wurtzite GaN (P63mc), Os on Ga's site, charge +2, spin 1/2, about Cs symmetry, nucleus: Os with 4 N at 1.88 to 1.96 Å, part of the defect and with the most spin
functional: HSE06 hybrid DFT
remark: transition-metal guests' couplings missed their lab check; much of the isotropic part may be the PAW potential's error; the PAW potential made test molecules' isotropic parts too large; the orbital term is left out, and may be large; the isotropic part lacks core polarization; in a test radical the isotropic part was over 25% off the all-electron value
principal ¹⁸⁹Os hyperfine value (smallest in size): -153 MHz
principal ¹⁸⁹Os hyperfine value (middle in size): -162 MHz
principal ¹⁸⁹Os hyperfine value (largest in size): -366 MHz